DFT results

When the neutral Tl self-interstitial in TlTi5Se8 (C2/m, no. 12) (relative to the pure elements, supercell of 28 atoms) is calculated with MACE-MPA-0 (machine-learned potential), the formation energy E_f is 1.7 eV. When Ti2MoWSi8 (C222, no. 21) is calculated with r2SCAN meta-GGA, the electronic DOS in a window of about ±0.4 eV centered on the Fermi energy is 0.324 states/eV per atom. When a neutral In vacancy defect (4-fold site) in InGaO3 (Cm, no. 8) (relative to the pure elements, supercell of 30 atoms) is calculated with DFT (PBEsol), the formation energy E_f is 7.9 eV. When yttrium orthoniobate (P21, no. 4) is calculated with DFT (PBEsol) (remark: doubtful: it includes the strain energy of another functional's geometry), the E_f is -3.2 eV/atom. We ran DFT-LDA on scandium monotelluride (P63/mmc, no. 194) and found that its electronic DOS in a window of about ±0.4 eV centered on the Fermi energy is 0.594 states/eV per atom. We ran PBE+D3(BJ) on a sheet of Sn3S5Se (Cm, no. 8) (1 monolayer) (remark: doubtful) and found that its electron affinity χ is 5.1 eV. When a (100)-oriented surface of zirconium(IV) silicate (I-4m2, no. 119) (t_film = 3.7 Å) is calculated with RPBE (remark: doubtful: it includes the strain energy of another functional's geometry), the specific surface energy is 0.4 J/m². When Hf3Zr3N6S2O (Cm, no. 8) is calculated with r2SCAN meta-GGA, the me* is 0.58 m₀.